Computed values

1. Al2AsP (I-42d): r²SCAN strongest Raman line 350 cm-1, strongest Raman line percent of area 42, strongest Raman line efficiency 290 ×10⁻⁹ per cm per sr, total Raman efficiency 680 ×10⁻⁹ per cm per sr, mean electronic permittivity 7.77
2. KLaSiSe4 (P21): r²SCAN+rVV10 and r²SCAN strongest Raman line 231 cm-1, strongest Raman line percent of area 36, strongest Raman line efficiency 790 ×10⁻⁹ per cm per sr, total Raman efficiency 2200 ×10⁻⁹ per cm per sr, mean electronic permittivity 5.05
3. Ba2SrSc2O6 (I4/mmm): r²SCAN strongest Raman line 619 cm-1, strongest Raman line percent of area 21, strongest Raman line efficiency 66 ×10⁻⁹ per cm per sr, total Raman efficiency 320 ×10⁻⁹ per cm per sr, mean electronic permittivity 3.95
4. SnB5O7F3 (Cmc21): r²SCAN strongest Raman line 167 cm-1, strongest Raman line percent of area 18, strongest Raman line efficiency 21 ×10⁻⁹ per cm per sr, total Raman efficiency 110 ×10⁻⁹ per cm per sr, mean electronic permittivity 2.75
5. La(HCO2)3 (R3m): r²SCAN strongest Raman line 3021 cm-1, strongest Raman line percent of area 22, strongest Raman line efficiency 90 ×10⁻⁹ per cm per sr, total Raman efficiency 420 ×10⁻⁹ per cm per sr, mean electronic permittivity 2.91
6. PtS (P42/mmc): r²SCAN strongest Raman line 318 cm-1, strongest Raman line percent of area 89, strongest Raman line efficiency 820 ×10⁻⁹ per cm per sr, total Raman efficiency 930 ×10⁻⁹ per cm per sr, mean electronic permittivity 12.83
7. Tl3AsSe3 (R3m): r²SCAN+rVV10 and r²SCAN strongest Raman line 244 cm-1, strongest Raman line percent of area 29, strongest Raman line efficiency 8000 ×10⁻⁹ per cm per sr, total Raman efficiency 27000 ×10⁻⁹ per cm per sr, mean electronic permittivity 10.55
8. TaSb3O8 (Pc): r²SCAN strongest Raman line 198 cm-1, strongest Raman line percent of area 16, strongest Raman line efficiency 350 ×10⁻⁹ per cm per sr, total Raman efficiency 2200 ×10⁻⁹ per cm per sr, mean electronic permittivity 5.02
9. Ag2MgSnSe4 (I-4): r²SCAN+rVV10 and r²SCAN strongest Raman line 193 cm-1, strongest Raman line percent of area 47, strongest Raman line efficiency 16000 ×10⁻⁹ per cm per sr, total Raman efficiency 34000 ×10⁻⁹ per cm per sr, mean electronic permittivity 7.33
10. VOF3 (P21/c): r²SCAN+rVV10 and r²SCAN strongest Raman line 1124 cm-1, strongest Raman line percent of area 21, strongest Raman line efficiency 110 ×10⁻⁹ per cm per sr, total Raman efficiency 530 ×10⁻⁹ per cm per sr, mean electronic permittivity 2.62
11. AgInSnTe4 (I-4): r²SCAN+rVV10 and r²SCAN strongest Raman line 122 cm-1, strongest Raman line percent of area 29, strongest Raman line efficiency 32000 ×10⁻⁹ per cm per sr, total Raman efficiency 110000 ×10⁻⁹ per cm per sr, mean electronic permittivity 10.61
12. Ti3SnO8 (P2): r²SCAN strongest Raman line 424 cm-1, strongest Raman line percent of area 12, strongest Raman line efficiency 330 ×10⁻⁹ per cm per sr, total Raman efficiency 2700 ×10⁻⁹ per cm per sr, mean electronic permittivity 5.88
13. CuAlTeSe (Cc): r²SCAN strongest Raman line 163 cm-1, strongest Raman line percent of area 55, strongest Raman line efficiency 3100 ×10⁻⁹ per cm per sr, total Raman efficiency 5600 ×10⁻⁹ per cm per sr, mean electronic permittivity 7.87
14. WMoSe4 (Cmm2): r²SCAN+rVV10 and r²SCAN strongest Raman line 251 cm-1, strongest Raman line percent of area 70, strongest Raman line efficiency 2800 ×10⁻⁹ per cm per sr, total Raman efficiency 4100 ×10⁻⁹ per cm per sr, mean electronic permittivity 12.00
15. Sc2Zr5O13 (R3): r²SCAN strongest Raman line 520 cm-1, strongest Raman line percent of area 6, strongest Raman line efficiency 42 ×10⁻⁹ per cm per sr, total Raman efficiency 710 ×10⁻⁹ per cm per sr, mean electronic permittivity 4.87
16. MgTi2O5 (Cmc21): r²SCAN strongest Raman line 134 cm-1, strongest Raman line percent of area 15, strongest Raman line efficiency 380 ×10⁻⁹ per cm per sr, total Raman efficiency 2600 ×10⁻⁹ per cm per sr, mean electronic permittivity 4.89
17. KSmP2S6 (P21): r²SCAN strongest Raman line 380 cm-1, strongest Raman line percent of area 26, strongest Raman line efficiency 720 ×10⁻⁹ per cm per sr, total Raman efficiency 2800 ×10⁻⁹ per cm per sr, mean electronic permittivity 4.70
18. CaHfSi2O7 (C2): r²SCAN strongest Raman line 439 cm-1, strongest Raman line percent of area 11, strongest Raman line efficiency 12 ×10⁻⁹ per cm per sr, total Raman efficiency 100 ×10⁻⁹ per cm per sr, mean electronic permittivity 3.11
19. Li2CaHfF8 (I-4): r²SCAN strongest Raman line 532 cm-1, strongest Raman line percent of area 40, strongest Raman line efficiency 13 ×10⁻⁹ per cm per sr, total Raman efficiency 34 ×10⁻⁹ per cm per sr, mean electronic permittivity 2.24
20. SnGe3O8 (Immm): r²SCAN strongest Raman line 682 cm-1, strongest Raman line percent of area 55, strongest Raman line efficiency 50 ×10⁻⁹ per cm per sr, total Raman efficiency 91 ×10⁻⁹ per cm per sr, mean electronic permittivity 4.09
21. K2HAsO4·6H2O (Cc): r²SCAN strongest Raman line 3014 cm-1, strongest Raman line percent of area 7, strongest Raman line efficiency 21 ×10⁻⁹ per cm per sr, total Raman efficiency 300 ×10⁻⁹ per cm per sr, mean electronic permittivity 2.18
22. Mg6Se5S (C2/m): r²SCAN strongest Raman line 243 cm-1, strongest Raman line percent of area 27, strongest Raman line efficiency 7.7 ×10⁻⁹ per cm per sr, total Raman efficiency 29 ×10⁻⁹ per cm per sr, mean electronic permittivity 5.61
23. Li2B4O7 (I41cd): r²SCAN strongest Raman line 167 cm-1, strongest Raman line percent of area 20, strongest Raman line efficiency 13 ×10⁻⁹ per cm per sr, total Raman efficiency 65 ×10⁻⁹ per cm per sr, mean electronic permittivity 2.51
24. W2MoTe6 (P-6m2): r²SCAN+rVV10 and r²SCAN strongest Raman line 182 cm-1, strongest Raman line percent of area 72, strongest Raman line efficiency 3600 ×10⁻⁹ per cm per sr, total Raman efficiency 4900 ×10⁻⁹ per cm per sr, mean electronic permittivity 13.84
25. Sr2CaWN4 (Pmn21): r²SCAN strongest Raman line 419 cm-1, strongest Raman line percent of area 13, strongest Raman line efficiency 110 ×10⁻⁹ per cm per sr, total Raman efficiency 860 ×10⁻⁹ per cm per sr, mean electronic permittivity 4.63
26. Na4SnO3 (Cc): r²SCAN strongest Raman line 190 cm-1, strongest Raman line percent of area 10, strongest Raman line efficiency 67 ×10⁻⁹ per cm per sr, total Raman efficiency 680 ×10⁻⁹ per cm per sr, mean electronic permittivity 3.48
27. Ca2BiSbO6 (R3): r²SCAN strongest Raman line 660 cm-1, strongest Raman line percent of area 27, strongest Raman line efficiency 250 ×10⁻⁹ per cm per sr, total Raman efficiency 930 ×10⁻⁹ per cm per sr, mean electronic permittivity 4.46
28. Ba3SrSi8O8N8 (P1): r²SCAN strongest Raman line 399 cm-1, strongest Raman line percent of area 18, strongest Raman line efficiency 27 ×10⁻⁹ per cm per sr, total Raman efficiency 150 ×10⁻⁹ per cm per sr, mean electronic permittivity 3.44
29. Cu2SO4 (Fddd): r²SCAN+rVV10 and r²SCAN strongest Raman line 996 cm-1, strongest Raman line percent of area 30, strongest Raman line efficiency 320 ×10⁻⁹ per cm per sr, total Raman efficiency 1000 ×10⁻⁹ per cm per sr, mean electronic permittivity 3.76
30. ZnMo2O7 (P21): r²SCAN strongest Raman line 977 cm-1, strongest Raman line percent of area 19, strongest Raman line efficiency 240 ×10⁻⁹ per cm per sr, total Raman efficiency 1300 ×10⁻⁹ per cm per sr, mean electronic permittivity 3.13
31. CuGaSiSe4 (I-4): r²SCAN strongest Raman line 182 cm-1, strongest Raman line percent of area 49, strongest Raman line efficiency 4400 ×10⁻⁹ per cm per sr, total Raman efficiency 9100 ×10⁻⁹ per cm per sr, mean electronic permittivity 7.46
32. Be2SnSiAs4 (I-4): r²SCAN strongest Raman line 199 cm-1, strongest Raman line percent of area 39, strongest Raman line efficiency 9600 ×10⁻⁹ per cm per sr, total Raman efficiency 24000 ×10⁻⁹ per cm per sr, mean electronic permittivity 10.59